AMSET without the carriers' screening of phonons (r2SCAN's bands fitted to HSE06's, with spin-orbit coupling) gives wurtzite gallium(III) nitride (P63mc) an electron mobility at 600 K (AMSET) of 171 cm2/V·s, an AMSET-calculated power factor (PF) at 600 K, maximised over electron concentration of 4.0 μW/(cm K²), an n-type Seebeck coefficient S (10¹⁹ cm⁻³, 600 K, AMSET) of -165 μV/K, a zT_max (n-type, 600 K, assumed κ_lat) of 0.20, an electron mobility μ_e at 600 K along the second-highest-mobility axis (AMSET) of 168 cm2/V·s and a Fröhlich scattering rate for electrons in the pristine material at 600 K of 44.0 per ps.

AMSET without the carriers' screening of phonons (r2SCAN's bands fitted to HSE06's, with spin-orbit coupling) predicts that ordered CuIn0.5Al0.5SeS (P1) has an electron mobility at 600 K (AMSET) of 149 cm2/V·s, an AMSET-calculated power factor (PF) at 600 K, maximised over electron concentration of 6.1 μW/(cm K²), an n-type Seebeck coefficient S (10¹⁹ cm⁻³, 600 K, AMSET) of -186 μV/K, a zT_max (n-type, 600 K, assumed κ_lat) of 0.30, an electron mobility μ_e at 600 K along the second-highest-mobility axis (AMSET) of 154 cm2/V·s and a Fröhlich scattering rate for electrons in the pristine material at 600 K of 53.9 per ps.

AMSET without the carriers' screening of phonons (r2SCAN's bands fitted to HSE06's, with spin-orbit coupling) predicts that ordered AgTe0.5S1.5 (Cc) has an electron mobility at 600 K (AMSET) of 10 cm2/V·s, an AMSET-calculated power factor (PF) at 600 K, maximised over electron concentration of 9.4 μW/(cm K²), an n-type Seebeck coefficient S (10¹⁹ cm⁻³, 600 K, AMSET) of -439 μV/K, a zT_max (n-type, 600 K, assumed κ_lat) of 0.46, an electron mobility μ_e at 600 K along the second-highest-mobility axis (AMSET) of 12 cm2/V·s and a Fröhlich scattering rate for electrons in the pristine material at 600 K of 173.1 per ps.

AMSET without the carriers' screening of phonons (r2SCAN's bands fitted to HSE06's, with spin-orbit coupling) predicts that AgMg2AlS4 (I-42m) has an electron mobility at 600 K (AMSET) of 53 cm2/V·s, an AMSET-calculated power factor (PF) at 600 K, maximised over electron concentration of 3.3 μW/(cm K²), an n-type Seebeck coefficient S (10¹⁹ cm⁻³, 600 K, AMSET) of -214 μV/K, a zT_max (n-type, 600 K, assumed κ_lat) of 0.17, an electron mobility μ_e at 600 K along the second-highest-mobility axis (AMSET) of 53 cm2/V·s and a Fröhlich scattering rate for electrons in the pristine material at 600 K of 111.6 per ps.

AMSET, without screening, in r2SCAN+U with spin-orbit coupling gives spinel disodium tungstate (temperature: 600, carriers: electrons, doping: 19) an electron mobility at 600 K (AMSET) of 0.0 cm2/V·s, an n-type Seebeck coefficient S (10¹⁹ cm⁻³, 600 K, AMSET) of -680 μV/K and an AMSET-calculated power factor (PF) at 600 K, maximised over electron concentration of 1.0 μW/(cm K²).

AMSET without the carriers' screening of phonons (r2SCAN's bands fitted to HSE06's, with spin-orbit coupling) gives YAgTe2 (P-421m) an electron mobility at 600 K (AMSET) of 17 cm2/V·s, an AMSET-calculated power factor (PF) at 600 K, maximised over electron concentration of 17.9 μW/(cm K²), an n-type Seebeck coefficient S (10¹⁹ cm⁻³, 600 K, AMSET) of -410 μV/K, a zT_max (n-type, 600 K, assumed κ_lat) of 0.59, an electron mobility μ_e at 600 K along the second-highest-mobility axis (AMSET) of 10 cm2/V·s and a Fröhlich scattering rate for electrons in the pristine material at 600 K of 170.0 per ps.

AMSET without the carriers' screening of phonons (r2SCAN's bands fitted to HSE06's, with spin-orbit coupling) predicts that MgCd3Se4 (I-42m) has an electron mobility at 600 K (AMSET) of 102 cm2/V·s, an AMSET-calculated power factor (PF) at 600 K, maximised over electron concentration of 3.5 μW/(cm K²), an n-type Seebeck coefficient S (10¹⁹ cm⁻³, 600 K, AMSET) of -164 μV/K, a zT_max (n-type, 600 K, assumed κ_lat) of 0.18, an electron mobility μ_e at 600 K along the second-highest-mobility axis (AMSET) of 100 cm2/V·s and a Fröhlich scattering rate for electrons in the pristine material at 600 K of 101.4 per ps.

AMSET without the carriers' screening of phonons (r2SCAN's bands fitted to HSE06's, with spin-orbit coupling) predicts that Ag2CdGeS4 (Pna21) has an electron mobility at 600 K (AMSET) of 81 cm2/V·s, an AMSET-calculated power factor (PF) at 600 K, maximised over electron concentration of 3.9 μW/(cm K²), an n-type Seebeck coefficient S (10¹⁹ cm⁻³, 600 K, AMSET) of -191 μV/K, a zT_max (n-type, 600 K, assumed κ_lat) of 0.20, an electron mobility μ_e at 600 K along the second-highest-mobility axis (AMSET) of 80 cm2/V·s and a Fröhlich scattering rate for electrons in the pristine material at 600 K of 94.5 per ps.